Simulation summary

Q: What does r²SCAN+D3(BJ)-ATM give for ZrTi₃N₄O₂ (Amm2, No. 38) (remark: doubtful)?
A: The mean electron mass is 0.35 electron masses.